Computed values

Calculations on an O atom (bonded to 3 In; 3.83 Å from the defect) at an O vacancy (charge +2; the missing O was bonded to 1 In, 1 Ga and 2 Zn; nearest metals Zn at 1.9 Å, Ga at 2.4 Å, Zn at 2.5 Å, In at 2.6 Å and Ga at 3.4 Å) in amorphous InGaZnO4 with DFT (r2SCAN) (remark: not checked against measurements; a learned potential made the glass; includes a lasting rearrangement of the glass; without the cell's charged background, about 0.2 eV higher per unit of positive charge; with the core hole its sign may differ) yield an initial-state O 1s core-level shift (CLS) from the mean O binding energy in the defect-free film of 0.55 eV and a change in the atom's initial-state O 1s binding energy on introducing the defect of 0.42 eV.